Calculated properties

orthorhombic La$_6$AlSi$_2$ (lanthanum aluminum silicide) (space group Immm)
functional: r2SCAN
G: 23.2 GPa
Young modulus: 58.7 GPa
Poisson's ratio: 0.26
D$_{calc}$: 5.50 g cm⁻³
bulk modulus B: 41.4 GPa
universal elastic anisotropy index: 0.12

RhPd2Pt8 (space group C2/m)
functional: r2SCAN
plasma frequency: 5.69 eV
square root of the mean-square Fermi velocity: 3.70 ×10⁵ m/s
ρλ: 6.72 ×10⁻¹⁶ Ω m²
smallest intraband plasma frequency: 5.42 eV
maximum plasma frequency: 5.88 eV
product of bulk resistivity and mean free path (ρ$_{0λ}$) along the optimal axis: 6.22 ×10⁻¹⁶ Ω m²

orthorhombic LaPd$_{10}$Cu$_2$ intermetallic (space group Fmmm)
functional: r2SCAN
nearest-neighbour bond length d(Pd–Cu): 2.56 Å
distance between nearest palladium atoms: 2.57 Å
nearest-neighbour bond length d(La–Pd): 3.14 Å

Sc3Rh2Ir (space group P-3m1)
functional: r2SCAN
stiffness coefficient c$_{11}$: 249 GPa
stiffness coefficient c$_{12}$: 116 GPa
stiffness coefficient c$_{13}$: 115 GPa
stiffness coefficient c$_{33}$: 251 GPa
stiffness coefficient c$_{44}$: 65.5 GPa
stiffness coefficient c$_{14}$: -0.5 GPa